Computed values

AMSET without the carriers' screening of phonons (r2SCAN's bands fitted to HSE06's, with spin-orbit coupling) gives Sc2TeSe2 [Immm] an AMSET-calculated hole mobility μ_h at 600 K of 55 cm² V⁻¹ s⁻¹, an AMSET power factor S²σ at optimal hole doping at 600 K of 7.0 μW/(cm K²), an AMSET thermopower at 600 K for 10¹⁹ cm⁻³ hole doping of 233 μV K⁻¹, a ZT_max (p-type, T = 600 K, κ_ph assumed) of 0.25, an AMSET hole mobility along the second-best axis at 600 K of 40 cm² V⁻¹ s⁻¹ and a hole POP scattering rate at 600 K (undoped crystal) of 103.2 per ps.
AMSET without the carriers' screening of phonons (r2SCAN's bands fitted to HSE06's, with spin-orbit coupling) gives CuCdGaS3 [Cm] an AMSET-calculated hole mobility μ_h at 600 K of 14 cm² V⁻¹ s⁻¹, an AMSET power factor S²σ at optimal hole doping at 600 K of 9.7 μW/(cm K²), an AMSET thermopower at 600 K for 10¹⁹ cm⁻³ hole doping of 433 μV K⁻¹, a ZT_max (p-type, T = 600 K, κ_ph assumed) of 0.47, an AMSET hole mobility along the second-best axis at 600 K of 7 cm² V⁻¹ s⁻¹ and a hole POP scattering rate at 600 K (undoped crystal) of 149.0 per ps.
AMSET without the carriers' screening of phonons (r2SCAN's bands fitted to HSE06's, with spin-orbit coupling) gives LiNO3 [R-3c] an AMSET-calculated hole mobility μ_h at 600 K of 0.0 cm² V⁻¹ s⁻¹, an AMSET power factor S²σ at optimal hole doping at 600 K of 2.9 μW/(cm K²), an AMSET thermopower at 600 K for 10¹⁹ cm⁻³ hole doping of 658 μV K⁻¹, a ZT_max (p-type, T = 600 K, κ_ph assumed) of 0.17, an AMSET hole mobility along the second-best axis at 600 K of 1 cm² V⁻¹ s⁻¹ and a hole POP scattering rate at 600 K (undoped crystal) of 1056.9 per ps.
AMSET without the carriers' screening of phonons (r2SCAN's bands fitted to HSE06's, with spin-orbit coupling) gives beta-GaLiO2 an AMSET-calculated hole mobility μ_h at 600 K of 2 cm² V⁻¹ s⁻¹, an AMSET power factor S²σ at optimal hole doping at 600 K of 3.5 μW/(cm K²), an AMSET thermopower at 600 K for 10¹⁹ cm⁻³ hole doping of 499 μV K⁻¹, a ZT_max (p-type, T = 600 K, κ_ph assumed) of 0.19, an AMSET hole mobility along the second-best axis at 600 K of 1 cm² V⁻¹ s⁻¹ and a hole POP scattering rate at 600 K (undoped crystal) of 370.8 per ps.
AMSET without the carriers' screening of phonons (r2SCAN's bands fitted to HSE06's, with spin-orbit coupling) predicts that CdSiP2 [I-42d] has an AMSET-calculated hole mobility μ_h at 600 K of 45 cm² V⁻¹ s⁻¹, an AMSET power factor S²σ at optimal hole doping at 600 K of 33.8 μW/(cm K²), an AMSET thermopower at 600 K for 10¹⁹ cm⁻³ hole doping of 405 μV K⁻¹, a ZT_max (p-type, T = 600 K, κ_ph assumed) of 0.84, an AMSET hole mobility along the second-best axis at 600 K of 41 cm² V⁻¹ s⁻¹ and a hole POP scattering rate at 600 K (undoped crystal) of 56.7 per ps.
AMSET without the carriers' screening of phonons (r2SCAN's bands fitted to HSE06's, with spin-orbit coupling) predicts that GaAgGeS4 [P1] has an AMSET-calculated hole mobility μ_h at 600 K of 0.0 cm² V⁻¹ s⁻¹, an AMSET power factor S²σ at optimal hole doping at 600 K of 0.8 μW/(cm K²), an AMSET thermopower at 600 K for 10¹⁹ cm⁻³ hole doping of 505 μV K⁻¹, a ZT_max (p-type, T = 600 K, κ_ph assumed) of 0.05, an AMSET hole mobility along the second-best axis at 600 K of 0.0 cm² V⁻¹ s⁻¹ and a hole POP scattering rate at 600 K (undoped crystal) of 748.1 per ps.
AMSET without the carriers' screening of phonons (r2SCAN's bands fitted to HSE06's, with spin-orbit coupling) predicts that wurtzite-kesterite ZnAg2SiS4 has an AMSET-calculated hole mobility μ_h at 600 K of 3 cm² V⁻¹ s⁻¹, an AMSET power factor S²σ at optimal hole doping at 600 K of 3.9 μW/(cm K²), an AMSET thermopower at 600 K for 10¹⁹ cm⁻³ hole doping of 453 μV K⁻¹, a ZT_max (p-type, T = 600 K, κ_ph assumed) of 0.19, an AMSET hole mobility along the second-best axis at 600 K of 3 cm² V⁻¹ s⁻¹ and a hole POP scattering rate at 600 K (undoped crystal) of 245.8 per ps.
AMSET without the carriers' screening of phonons (r2SCAN's bands fitted to HSE06's, with spin-orbit coupling) gives 2H-GaAgO2 [P63/mmc] an AMSET-calculated hole mobility μ_h at 600 K of 4 cm² V⁻¹ s⁻¹, an AMSET power factor S²σ at optimal hole doping at 600 K of 19.5 μW/(cm K²), an AMSET thermopower at 600 K for 10¹⁹ cm⁻³ hole doping of 595 μV K⁻¹, a ZT_max (p-type, T = 600 K, κ_ph assumed) of 0.81, an AMSET hole mobility along the second-best axis at 600 K of 4 cm² V⁻¹ s⁻¹ and a hole POP scattering rate at 600 K (undoped crystal) of 234.3 per ps.
AMSET without the carriers' screening of phonons (r2SCAN's bands fitted to HSE06's, with spin-orbit coupling) predicts that ZrSiO3 [R-3] has an AMSET-calculated hole mobility μ_h at 600 K of 11 cm² V⁻¹ s⁻¹, an AMSET power factor S²σ at optimal hole doping at 600 K of 3.4 μW/(cm K²), an AMSET thermopower at 600 K for 10¹⁹ cm⁻³ hole doping of 342 μV K⁻¹, a ZT_max (p-type, T = 600 K, κ_ph assumed) of 0.17, an AMSET hole mobility along the second-best axis at 600 K of 5 cm² V⁻¹ s⁻¹ and a hole POP scattering rate at 600 K (undoped crystal) of 178.8 per ps.
AMSET without the carriers' screening of phonons (r2SCAN's bands fitted to HSE06's, with spin-orbit coupling) gives InCd2LiTe4 [I-42m] an AMSET-calculated hole mobility μ_h at 600 K of 21 cm² V⁻¹ s⁻¹, an AMSET power factor S²σ at optimal hole doping at 600 K of 10.7 μW/(cm K²), an AMSET thermopower at 600 K for 10¹⁹ cm⁻³ hole doping of 381 μV K⁻¹, a ZT_max (p-type, T = 600 K, κ_ph assumed) of 0.46, an AMSET hole mobility along the second-best axis at 600 K of 20 cm² V⁻¹ s⁻¹ and a hole POP scattering rate at 600 K (undoped crystal) of 133.3 per ps.
AMSET without the carriers' screening of phonons (r2SCAN's bands fitted to HSE06's, with spin-orbit coupling) predicts that guanajuatite (Bi2Se3) has an AMSET-calculated hole mobility μ_h at 600 K of 3 cm² V⁻¹ s⁻¹, an AMSET power factor S²σ at optimal hole doping at 600 K of 7.1 μW/(cm K²), an AMSET thermopower at 600 K for 10¹⁹ cm⁻³ hole doping of 489 μV K⁻¹, a ZT_max (p-type, T = 600 K, κ_ph assumed) of 0.33, an AMSET hole mobility along the second-best axis at 600 K of 4 cm² V⁻¹ s⁻¹ and a hole POP scattering rate at 600 K (undoped crystal) of 324.2 per ps.
AMSET without the carriers' screening of phonons (r2SCAN's bands fitted to HSE06's, with spin-orbit coupling) gives CuTlPSe3 [P21/c] an AMSET-calculated hole mobility μ_h at 600 K of 1 cm² V⁻¹ s⁻¹, an AMSET power factor S²σ at optimal hole doping at 600 K of 2.1 μW/(cm K²), an AMSET thermopower at 600 K for 10¹⁹ cm⁻³ hole doping of 459 μV K⁻¹, a ZT_max (p-type, T = 600 K, κ_ph assumed) of 0.12, an AMSET hole mobility along the second-best axis at 600 K of 1 cm² V⁻¹ s⁻¹ and a hole POP scattering rate at 600 K (undoped crystal) of 638.9 per ps.
AMSET without the carriers' screening of phonons (r2SCAN's bands fitted to HSE06's, with spin-orbit coupling) gives ZnSbO2Cl [P21/m] an AMSET-calculated hole mobility μ_h at 600 K of 3 cm² V⁻¹ s⁻¹, an AMSET power factor S²σ at optimal hole doping at 600 K of 1.8 μW/(cm K²), an AMSET thermopower at 600 K for 10¹⁹ cm⁻³ hole doping of 398 μV K⁻¹, a ZT_max (p-type, T = 600 K, κ_ph assumed) of 0.10, an AMSET hole mobility along the second-best axis at 600 K of 3 cm² V⁻¹ s⁻¹ and a hole POP scattering rate at 600 K (undoped crystal) of 522.5 per ps.
AMSET without the carriers' screening of phonons (r2SCAN's bands fitted to HSE06's, with spin-orbit coupling) predicts that antiperovskite Ca3SbN has an AMSET-calculated hole mobility μ_h at 600 K of 51 cm² V⁻¹ s⁻¹, an AMSET power factor S²σ at optimal hole doping at 600 K of 5.7 μW/(cm K²), an AMSET thermopower at 600 K for 10¹⁹ cm⁻³ hole doping of 249 μV K⁻¹, a ZT_max (p-type, T = 600 K, κ_ph assumed) of 0.27, an AMSET hole mobility along the second-best axis at 600 K of 51 cm² V⁻¹ s⁻¹ and a hole POP scattering rate at 600 K (undoped crystal) of 117.9 per ps.
AMSET without the carriers' screening of phonons (r2SCAN's bands fitted to HSE06's, with spin-orbit coupling) predicts that chalcopyrite SnMgSb2 has an AMSET-calculated hole mobility μ_h at 600 K of 117 cm² V⁻¹ s⁻¹, an AMSET power factor S²σ at optimal hole doping at 600 K of 27.2 μW/(cm K²), an AMSET thermopower at 600 K for 10¹⁹ cm⁻³ hole doping of 339 μV K⁻¹, a ZT_max (p-type, T = 600 K, κ_ph assumed) of 0.93, an AMSET hole mobility along the second-best axis at 600 K of 111 cm² V⁻¹ s⁻¹ and a hole POP scattering rate at 600 K (undoped crystal) of 30.1 per ps.
AMSET without the carriers' screening of phonons (r2SCAN's bands fitted to HSE06's, with spin-orbit coupling) predicts that AlBi3S6 [Cmc21] has an AMSET-calculated hole mobility μ_h at 600 K of 2 cm² V⁻¹ s⁻¹, an AMSET power factor S²σ at optimal hole doping at 600 K of 8.4 μW/(cm K²), an AMSET thermopower at 600 K for 10¹⁹ cm⁻³ hole doping of 555 μV K⁻¹, a ZT_max (p-type, T = 600 K, κ_ph assumed) of 0.43, an AMSET hole mobility along the second-best axis at 600 K of 2 cm² V⁻¹ s⁻¹ and a hole POP scattering rate at 600 K (undoped crystal) of 398.9 per ps.
AMSET without the carriers' screening of phonons (r2SCAN's bands fitted to HSE06's, with spin-orbit coupling) gives ZnCuAgSiTe4 [I-4] an AMSET-calculated hole mobility μ_h at 600 K of 95 cm² V⁻¹ s⁻¹, an AMSET power factor S²σ at optimal hole doping at 600 K of 22.0 μW/(cm K²), an AMSET thermopower at 600 K for 10¹⁹ cm⁻³ hole doping of 316 μV K⁻¹, a ZT_max (p-type, T = 600 K, κ_ph assumed) of 0.68, an AMSET hole mobility along the second-best axis at 600 K of 98 cm² V⁻¹ s⁻¹ and a hole POP scattering rate at 600 K (undoped crystal) of 36.1 per ps.
AMSET without the carriers' screening of phonons (r2SCAN's bands fitted to HSE06's, with spin-orbit coupling) gives Zn3Te2Se [Cc] an AMSET-calculated hole mobility μ_h at 600 K of 24 cm² V⁻¹ s⁻¹, an AMSET power factor S²σ at optimal hole doping at 600 K of 12.2 μW/(cm K²), an AMSET thermopower at 600 K for 10¹⁹ cm⁻³ hole doping of 381 μV K⁻¹, a ZT_max (p-type, T = 600 K, κ_ph assumed) of 0.51, an AMSET hole mobility along the second-best axis at 600 K of 21 cm² V⁻¹ s⁻¹ and a hole POP scattering rate at 600 K (undoped crystal) of 110.7 per ps.
AMSET without the carriers' screening of phonons (r2SCAN's bands fitted to HSE06's, with spin-orbit coupling) gives Sn2ZnCdCu4S8 [P-42m] an AMSET-calculated hole mobility μ_h at 600 K of 22 cm² V⁻¹ s⁻¹, an AMSET power factor S²σ at optimal hole doping at 600 K of 27.4 μW/(cm K²), an AMSET thermopower at 600 K for 10¹⁹ cm⁻³ hole doping of 484 μV K⁻¹, a ZT_max (p-type, T = 600 K, κ_ph assumed) of 1.01, an AMSET hole mobility along the second-best axis at 600 K of 23 cm² V⁻¹ s⁻¹ and a hole POP scattering rate at 600 K (undoped crystal) of 83.9 per ps.
AMSET without the carriers' screening of phonons (r2SCAN's bands fitted to HSE06's, with spin-orbit coupling) predicts that zircon-type TaBO4 has an AMSET-calculated hole mobility μ_h at 600 K of 4 cm² V⁻¹ s⁻¹, an AMSET power factor S²σ at optimal hole doping at 600 K of 3.7 μW/(cm K²), an AMSET thermopower at 600 K for 10¹⁹ cm⁻³ hole doping of 455 μV K⁻¹, a ZT_max (p-type, T = 600 K, κ_ph assumed) of 0.20, an AMSET hole mobility along the second-best axis at 600 K of 5 cm² V⁻¹ s⁻¹ and a hole POP scattering rate at 600 K (undoped crystal) of 216.3 per ps.
AMSET, without screening, in r2SCAN with spin-orbit coupling predicts that TaSr3Sb3O [Pnma] (temperature: 600, carriers: holes, doping: 19) has an AMSET-calculated hole mobility μ_h at 600 K of 5 cm² V⁻¹ s⁻¹, an AMSET thermopower at 600 K for 10¹⁹ cm⁻³ hole doping of 398 μV K⁻¹ and an AMSET power factor S²σ at optimal hole doping at 600 K of 2.9 μW/(cm K²).
AMSET without the carriers' screening of phonons (r2SCAN's bands fitted to HSE06's, with spin-orbit coupling) predicts that chalcopyrite CdSiAs2 [I-42d] has an AMSET-calculated hole mobility μ_h at 600 K of 92 cm² V⁻¹ s⁻¹, an AMSET power factor S²σ at optimal hole doping at 600 K of 26.7 μW/(cm K²), an AMSET thermopower at 600 K for 10¹⁹ cm⁻³ hole doping of 325 μV K⁻¹, a ZT_max (p-type, T = 600 K, κ_ph assumed) of 0.69, an AMSET hole mobility along the second-best axis at 600 K of 78 cm² V⁻¹ s⁻¹ and a hole POP scattering rate at 600 K (undoped crystal) of 42.7 per ps.
AMSET without the carriers' screening of phonons (r2SCAN's bands fitted to HSE06's, with spin-orbit coupling) predicts that HgMgSe2 [Pmn21] has an AMSET-calculated hole mobility μ_h at 600 K of 8 cm² V⁻¹ s⁻¹, an AMSET power factor S²σ at optimal hole doping at 600 K of 4.4 μW/(cm K²), an AMSET thermopower at 600 K for 10¹⁹ cm⁻³ hole doping of 393 μV K⁻¹, a ZT_max (p-type, T = 600 K, κ_ph assumed) of 0.24, an AMSET hole mobility along the second-best axis at 600 K of 4 cm² V⁻¹ s⁻¹ and a hole POP scattering rate at 600 K (undoped crystal) of 320.6 per ps.
AMSET without the carriers' screening of phonons (r2SCAN's bands fitted to HSE06's, with spin-orbit coupling) gives inverse spinel SnZn2O4 [Imma] an AMSET-calculated hole mobility μ_h at 600 K of 2 cm² V⁻¹ s⁻¹, an AMSET power factor S²σ at optimal hole doping at 600 K of 3.6 μW/(cm K²), an AMSET thermopower at 600 K for 10¹⁹ cm⁻³ hole doping of 540 μV K⁻¹, a ZT_max (p-type, T = 600 K, κ_ph assumed) of 0.20, an AMSET hole mobility along the second-best axis at 600 K of 0.0 cm² V⁻¹ s⁻¹ and a hole POP scattering rate at 600 K (undoped crystal) of 441.1 per ps.